{"formula": "Mg2HfTiO6", "sg": "R3", "xc": "N12", "remark": "doubtful", "effective mass of electrons [mₑ]": 5.39}
{"formula": "Cs₂CaZn₂Se₂S₂", "sg": "C2/m", "xc": "DFT-r2SCAN", "effective mass of electrons [mₑ]": 0.30}